Computed values

Formula  Space group  Case  Functional  Remark  Result  measured
Ba2MgAg2  P4/mbm  -  HISS  -  density of electronic states g(E) within roughly 0.4 eV on either side of the Fermi level 0.608 states/eV per atom  -
α-PbO2-type SnO2  Pbcn  -  OFR2  doubtful  hole eff. mass (directional harmonic avg.) 2.242 m_0  -
Ta4AlGe (tantalum aluminum germanide)  I422, tetragonal  Bi incorporated on the Ge sublattice, site fraction 1/4  BEEF-vdW  doubtful: it includes the strain energy of another functional's geometry  ΔE_sub 3.7 eV  -
LaNi2GeN  Cmcm  (100) surface, 5.5 Å film  GGA-PBEsol  -  density of electronic states g(E) within roughly 0.2 eV on either side of the Fermi level 0.875 states/eV per atom  -
intermetallic Ru2IrCuAl2(110) slab  P4/mmm, tetragonal  t_film = 8.4 Å  r²SCAN  -  surface energy σ 2.2 J m-2  -
HfZrTi2N4 (hafnium zirconium titanium nitride)  R-3m, rhombohedral  -  r²SCAN  -  a 3.125 Å; lattice parameter c 30.36 Å  -
Al4As5In4P3  Cm, monoclinic  neutral As on the P site (next to 3 Al and 1 In), 32-atom simulation cell, with respect to the elemental phases  SCAN  doubtful: it includes the strain energy of another functional's geometry  defect formation energy 0.1 eV  -
intermetallic Hf2NbAg  P4/mmm, tetragonal  -  r²SCAN  -  a 3.383 Å; lattice parameter c 6.897 Å  -
MgCuP (magnesium copper phosphide)  P6_3mc, hexagonal  (11-20)-oriented surface, t_film = 5.9 Å  HSE  doubtful: the cells may differ in a second way, such as a distortion that only some of them made, so their differences needn't come from the stated change  calculated direct band gap 2.082 eV  -
MgAl2Se4 (magnesium aluminum selenide)  R-3m, rhombohedral  -  r²SCAN+D4  -  electron band mass 0.21 m_0  -
NbPtS3Se  Pm, monoclinic  -  LAK  -  density of electronic states g(E) within roughly 0.4 eV on either side of the Fermi level 0.427 states/eV per atom  -
AgAu2Ca2In3Y  Cm, monoclinic  Cd incorporated on the Ca sublattice, site fraction 1/6  GGA-PBEsol  -  ΔE_sub 1.5 eV  -
intermetallic RuIr3(110) slab  P4/mmm, tetragonal  t_film = 7.6 Å  r²SCAN  -  E_vac − E_F 5.5 eV  -
K2NiPbN6O12  Fm-3  -  HSE  -  a 10.68 Å  a = 10.57 Å (J2_1 or related cubic structure)
InSbSeTe2  -  neutral Te vacancy defect (next to 3 In) in a sheet, supercell of 35 atoms  GGA-PBEsol  doubtful  VBM depth below vacuum 4.6 eV  -
Hg3MgS3Se  R3m, rhombohedral  neutral Mg on the Hg site (next to 3 S and 1 Se), 32-atom simulation cell, with respect to the elemental phases  GGA-PBEsol  -  defect formation energy -2.3 eV  -